Simulation summary

perovskite ScVO3; Hartree-Fock; largest atomic spin magnetic moment 1.712 μ_B
Mn5Ni [P-62m]; PET-OMat-S (machine-learned potential); lowest zone-centre optic mode frequency (negative when imaginary) 153.9 1/cm
GeSe2 (germanium diselenide) [I-42d, tetragonal], ε_biax = +2.4% in the (001) plane; LAK; calculated E_g (direct) 2.332 eV; vs experimental value: unstrained GeSe2 (P21/c): band gap 2.5 eV (crystalline)
Ta4VW [C2/m, monoclinic], applied [010]–[001] shear of +0.75%; DFT-r2SCAN; electronic density of states near the Fermi level (within about 0.2 eV) 1.186 states/eV per atom; energy difference ΔE with respect to the unstrained lattice 0.254 meV per atom; shear stress τ 0.548 GPa
Co2LiSi [Fm-3m, cubic]; DFT (LDA); compression modulus 207 GPa
tetragonal SrSnO3 [I4/mcm], -1.2% uniaxial strain along [110]; DFT-HSE06; a-axis length 5.647 Å; unit cell dimension c 8.242 Å; calculated density 6.428 g/cm3; mean nearest-neighbour distance 2.152 Å; minimum distance from O to its nearest neighbors 2.029 Å; longest O bond length in the first coordination shell 2.061 Å; vs experimental value: unstrained SrSnO3 (orthorhombic, Pnma): density 6.56 g/cm³ (powder, X-ray density)
NbPt3 [Pmmn, orthorhombic], ε_biax = -0.5% in the (100) plane; DFT-r2SCAN; longest Pt bond length in the first coordination shell 2.833 Å; out-of-plane strain ε_⊥ for the (100) orientation 0.430 %
vacancy-ordered double perovskite rubidium hexachloroplatinate, ε_biax = +1% in the (001) plane; DFT-HSE06; calculated energy gap 3.28 eV
Al2PbZrO6 [R3]; GW (G0W0 from r2SCAN); lowest photon energy hν with α ≥ 10 μm⁻¹ 5.607 eV; power reflection coefficient at 589 nm 12.24 %; refractive index at a wavelength of 589 nm 2.076; extinction coefficient at 589 nm 0.000; refractive index at a wavelength of 193 nm 2.511; extinction coefficient at 193 nm 0.184
YSc2GaC [P4/mmm, tetragonal]; DFT-HSE06; calculated energy gap 0.00 eV
Mn2RuAuSb2 [P-4m2], +3% uniaxial strain along [110]; DFT (LDA); electronic density of states near the Fermi level (within about 0.2 eV) 0.476 states/eV per atom; spin polarisation near the Fermi level 71.31 %; largest atomic spin magnetic moment 3.417 μ_B; energy difference ΔE with respect to the unstrained lattice 3.466 meV per atom; σ_uniaxial (tensile > 0) 1.919 GPa
TlAsP2Se6 [P2_1, monoclinic], lattice fixed to that of TlAsP2S6; DFT-PBEsol; electron band mass 0.31 m₀